HSE gives an O atom (bonded to 2 Si at 1.61 to 1.62 Å with an angle of 157°; 4.7 Å into the amorphous SiO2 from the interface) in a stack of SiO2/Si(001) (model 3) (remark: one small model of the interface) an O IAO charge (ground state) of -0.92 e.
B3LYP-D4/C-PCM gives the first intermediate in the aqueous cleavage of the Ge-Ge bond of GeF3-GeH3 (a cluster model of germanium) by F⁻ (3 further explicit waters, etchant at 1 mol/L, associative path; at this point: adduct) a distance between the central Ge and the leaving Ge of 2.442 angstrom.
CCSD(T)//ωB97X-D3(BJ) gives the gas-phase dissociative ionization e⁻ + P(OEt)2 → P(OEt) + OEt⁺ (rearranged) + 2 e⁻ (remark: not checked against measurements) a thermochemical reaction threshold ΔE(0 K) of 9.91 eV.
scalar-relativistic r²SCAN gives a two-atom system of uncharged Ti and Au in free space (lowest state identified, spin-unrestricted SCF) a ⟨S²⟩ at 1.3 Å of 3.77, a ⟨S²⟩ at 1.4 Å of 3.76, a ⟨S²⟩ at 1.5 Å of 3.76, a ⟨S²⟩ at 1.6 Å of 3.76, a ⟨S²⟩ at 1.8 Å of 3.76 and a ⟨S²⟩ at 2 Å of 3.76.